{"compound": "fluorinated α-Al2O3(0001), with 15.3 bridging F per nm², then modified (O replaced by 2 F: 1.5 per nm²)", "system": "recoil ejection of AlF2 from the surface, whole AlF2 group kicked along the outward surface normal, 3 Al–F bonds to the surface, group's Al atom 1.10 Å below the topmost atom, 1.37 nm² cell, 0 K", "method": "DFT (r2SCAN)", "remark": "on a coarse k-mesh that may miss the band edges", "calculated slab band gap before the recoil [eV]": 6.67}
{"compound": "clean nickel (111) surface", "system": "ordered monolayer of the sulfonic acid C8H18O3S (R-SO3H → RSO3* + ½ H2, R = octyl), coverage 3.85 molecules nm⁻², 1 per surface cell", "method": "optB88-vdW on rev-vdW-DF2 geometries", "remark": "this kind of calculation missed its lab check; such changes were mostly too negative; noisy by about 0.05 eV", "work function shift ΔΦ on coating [eV]": -0.36}